When substitutional niobium on the titanium site in TiCa2O4 in Pnma (in the growth environment that most promotes this defect) is calculated with r²SCAN with HSE06 band edges, the formation energy with Fermi level in mid gap is -0.54 eV.
We ran r2SCAN on GaLa4N2 in Cmcm and found that its quadrupole coupling size (N) is 0.171 MHz and its highest NQR line (N) is 0.161 MHz.
When NpAuSr2S5 in Cmc21 is calculated with r2SCAN, the field gradient Vzz (Au) is -22.5 ×10²¹ V/m², the field gradient's asymmetry (Au) is 0.73, the quadrupole coupling size (Au) is 297 MHz and the highest NQR line (Au) is 161 MHz.
When Fm-3m PbS(100) with a P41212 SiO2(100) overlayer is calculated with r²SCAN+rVV10 with HSE06 band edges (remark: this method missed its lab check), the conduction offset (film less substrate) is 2.97 eV.
When the Mössbauer signal from 197Au nuclei in Zn5AuCa6 in Cmmm is calculated with r2SCAN, the quadrupole splitting (Au) is -0.39 mm/s, the field gradient Vzz (Au) is -3.60 ×10²¹ V/m² and the field gradient's asymmetry (Au) is 0.24.
We ran r²SCAN+SOC on CrAl2GaS6 in C2/c and found that its orbital moments (spins along [−0.27 0 1], Cr) is -0.017 μB and its orbital moments (spins along b, Cr) is -0.018 μB.
We ran r2SCAN on GaHfAu2 in I4/mmm and found that its field gradient Vzz (Au) is -0.81 ×10²¹ V/m², its field gradient's asymmetry (Au) is 0.00, its quadrupole coupling size (Au) is 10.7 MHz, its highest NQR line (Au) is 5.35 MHz and its field gradient Vzz (Hf) is 4.45 ×10²¹ V/m².
When a vacancy on the zinc sublattice in zinc metagermanate ilmenite is calculated with HSE06 (remark: further charges may be stable), the transition level above valence band (+3/+2) is 0.72 eV.
We ran r2SCAN on Pb3PtBa in I4mm and found that its field gradient Vzz (Pt) is -2.90 ×10²¹ V/m² and its field gradient's asymmetry (Pt) is 0.00.
When P3121 IrGe4(0001) on top of C2/m HgCdO2(100) is calculated with r²SCAN+rVV10, the interface dipole is -0.39 eV.
We ran r²SCAN with HSE06 band edges on the aluminum self-interstitial in lithium aluminum nitride in Ia-3 (remark: further charges may be stable) and found that its transition level above valence band (+3/+2) is 3.26 eV and its transition level below conduction band (+3/+2) is 0.89 eV.
When Cs4Au6Se5 in P31m is calculated with r²SCAN+rVV10, the field gradient Vzz (Au) is -48.2 ×10²¹ V/m², the field gradient's asymmetry (Au) is 0.12, the quadrupole coupling size (Au) is 638 MHz and the highest NQR line (Au) is 320 MHz.
When a vacancy on the oxygen sublattice in diselenium pentoxide in P21/c (4e (0.21, 0.61, 0.88)) is calculated with r²SCAN+rVV10 with HSE06 band edges (remark: From another starting structure this defect rearranged the whole cell, so a lower form exists, its energies are upper limits, and its levels may be wrong), the zero phonon line (electron capture at charge +2) is 3.53 eV.
We ran HSE06+SOC on Sr6SbP3 in P21/m and found that its undoped Seebeck coefficient with scattering by density of states (600 K) is -1029 μV/K.
When SrCo2Si in R-3m is calculated with r²SCAN+SOC, the orbital moments (spins along c, Si) is 0.003 μB and the orbital moments (spins along a, Si) is 0.000 μB.
We ran r2SCAN on VTiMnSe4 in Cm and found that its rms displacement at 298 K (V, a) is 0.085 Å, its rms displacement at 298 K (V, b) is 0.093 Å, its rms displacement at 298 K (V, c) is 0.082 Å, its rms displacement at 298 K (Se, a) is 0.085 Å, its rms displacement at 298 K (Se, b) is 0.083 Å and its rms displacement at 298 K (Se, c) is 0.081 Å.